Formula	Case	Theory	Remark	Spin-up minus spin-down electron count in the atom's Voronoi cell [electrons]
Si	hydrogen–silver complex (H_{i}–Ag_{Si}), charge -1, spin 1/2, about Cs symmetry, nucleus: Si with 4 Si at 2.35 to 2.36 Å, 3.8 Å from the atom with the most spin, mean of 2 alike, the higher in axial coupling's size of 2 such	PBEsol on HSE06 geometries	not fully relaxed	0.017